First-principles data

At the hybrid DFT (HSE06) level, ZrRuIrIn in F-43m shows a calculated E_gap with SO coupling of 0.00 eV. At the DFT (r2SCAN) level, BaIrZn₂Sn in P4/mmm shows a calculated E_gap with SO coupling of 0.00 eV. At the DFT (r2SCAN) level, LaYCo₂Sn₂C in Cm shows a calculated E_gap with SO coupling of 0.00 eV. At the DFT (r2SCAN) level, Ca2RuSnN in P4/mmm shows a calculated E_gap with SO coupling of 0.00 eV. At the DFT (r2SCAN) level, YHfRu₂ in Fm-3m shows a calculated E_gap with SO coupling of 0.00 eV. According to hybrid DFT (HSE06), RbK₃Tl₄Br₈ in R-3m has a calculated E_gap with SO coupling of 3.82 eV. According to hybrid DFT (HSE06), Pt₇ZnGe₂Bi₂ in I4/mmm has a calculated E_gap with SO coupling of 0.00 eV. At the hybrid DFT (HSE06) level, BaSn₂ in Fd-3m shows a calculated E_gap with SO coupling of 0.00 eV. According to r²SCAN+rVV10, Y₄IrTe₂Se in P2/m has a calculated E_gap with SO coupling of 0.00 eV. At the DFT (r2SCAN) level, Y₂RhPt in Amm2 shows a calculated E_gap with SO coupling of 0.00 eV. According to DFT (r2SCAN), Sc₅Co₂Sb in I4/mcm has a calculated E_gap with SO coupling of 0.00 eV. At the hybrid DFT (HSE06) level, Sr₄Fe₃ReO₁₂ in Im-3m shows a calculated E_gap with SO coupling of 1.32 eV.